First-principles data

PBE gives TaNb2BiO10 (space group Amm2) an electron effective mass m* of 1.01 mₑ.